Computed values

r2SCAN ΔSCF on r2SCAN+rVV10 geometries gives a surface Al atom (bonded to 6 O; 1.7 Å below the surface's top heavy atom; one of 10 alike) of bare α-Al2O3(1-102) an Al 2p3/2 binding energy shift relative to the substrate peak of 0.20 eV, an initial-state contribution to the Al 2p3/2 core-level shift relative to the substrate peak of 0.11 eV and an Al 2p3/2 core-level shift from the substrate line (final-state part only) of 0.09 eV.